HSE06 hybrid DFT gives a Ge vacancy near the interface of SiO2 on Si0.75Ge0.25(110) strained to Si (4.6 Å into the Si0.75Ge0.25 from interface 2, at a site bonded to 4 Si) (remark: one site in one model; one charge is only metastable; a nearby site is lower; a lower state of another sort isn't counted; includes a wider rearrangement of the stack; the carrier is trapped on other atoms nearby; its rebonding leaves an atom further out short of a bond; this method missed its lab check; includes rebonding) a defect transition level above the valence band of Si₀.₇₅Ge₀.₂₅ for charge 0 → -1, without lattice relaxation after the transition of 0.68 eV, a defect transition level above the valence band of Si₀.₇₅Ge₀.₂₅ for charge -1 → 0, without lattice relaxation after the transition of 0.58 eV, a Franck-Condon relaxation energy in charge state 0 after the vertical transition from -1 of 1.23 eV and a ΔQ (0/-1) of 20.6 amu^½ Å.